DFT results

- RbCl$_{3}$ (#166), fluorine incorporated on the chlorine sublattice (F$_{Cl}$) (2-fold site), with 8.33% fluorine: PBE0 calculated energy separation between the highest filled and lowest empty states 3.791 eV
- Th3P4-type Th$_{3}$Sb$_{4}$, sulfur incorporated on the antimony sublattice (S$_{Sb}$), site fraction 1/16: HSE06 calculated energy separation between the highest filled and lowest empty states 0.000 eV
- AgFeZr2F11 (C2/m), Sc substituting for Zr, 1 in 4: MN15 calculated energy separation between the highest filled and lowest empty states 0.000 eV, cell spin magnetic moment 9 μ_B, maximum site-projected spin moment 4.121 μ_B
- C (R-3m), S substituting for C (site 1 of 2), 1.92% S: rVV10 calculated energy separation between the highest filled and lowest empty states 0.035 eV
- Ba$_{3}$Ru$_{4}$Ga$_{4}$ (#217): HSE06 calculated energy separation between the highest filled and lowest empty states 0.000 eV
- Rb$_{2}$PdCl$_{3}$I (#38): HSE06 calculated energy separation between the highest filled and lowest empty states 2.270 eV
- Mg$_{3}$V$_{2}$O$_{8}$ (#64), titanium incorporated on the vanadium sublattice (Ti$_{V}$), site fraction 1/4: r²SCAN+rVV10 (remark: doubtful: the k-points may have missed a band edge, or a crossing of bands) calculated energy separation between the highest filled and lowest empty states 0.021 eV
- Li3VF6 (C2/c): PBEsol calculated energy separation between the highest filled and lowest empty states 0.118 eV
- InGaSb$_{2}$ (#6), sulfur incorporated on the antimony sublattice (S$_{Sb}$) (site 5 of 6), site fraction 1/12: SCAN+rVV10 calculated energy separation between the highest filled and lowest empty states 0.000 eV
- Mg3Cd3Se4Te2 (P3m1), Sb substituting for Te (next to 4 Cd), 1 in 8: DD-r²SCANH calculated energy separation between the highest filled and lowest empty states 0.000 eV
- Cd2SnGeP4 (I-4), Bi substituting for Sn, 1 in 4: PBEsol+D3 calculated energy separation between the highest filled and lowest empty states 0.000 eV
- Al$_{3}$B$_{3}$As$_{4}$Sb$_{2}$ (#156), zinc incorporated on the aluminum sublattice (Zn$_{Al}$) (site 3 of 3), with 8.33% zinc: PBEsol calculated energy separation between the highest filled and lowest empty states 0.000 eV